OH-terminated α-cristobalite SiO₂(101) with 4.9 single Si-OH groups per nm², band of the rock of CH3 bonded to N (the 3rd highest in wavenumber of 4 such; one mode per cell) at the reacting site after the step O-H* + SiMe2(NMe2)2 → O-SiMe2(NMe2)* + HNMe2, 1.6 nm² cell | r2SCAN+rVV10 (remark: the product may have lower forms) | portion of the band attributable to the stated motion: 75 %
Si(110) slab with H atoms on the remaining surface sites, band of the wag of SbH2 bonded to Si (mixed with the motion of the slab's own bonds; one mode per cell) at the reacting site after the step SbH3(g) → SbH2* + H* (at two bonded surface atoms (bare Si and bare Si)), 1.3 nm² cell | r2SCAN+rVV10 (remark: the product may have lower forms) | portion of the band attributable to the stated motion: 74 %